Simulation summary

HSE06 predicts that Y2Ga2AlN5 (space group R-3m) has a wavenumber of the lowest-lying optical phonon at the Brillouin zone centre (negative if imaginary) of -137.7 cm-1.